Crystal & Symmetry & Functional & Shear modulus G [GPa] & Young's modulus [GPa] \\
\hline
Ti5Ge3 & P6_3/mcm & r2SCAN meta-GGA & 89 & 220 \\